B2GP-PLYP-D3(BJ)//ωB97X-D3(BJ) predicts that gaseous HfH (name: hafnium monohydride) (remark: this method's mean absolute error is over its lab check's limit) has an adiabatic electron affinity (EA_a) of 0.23 eV.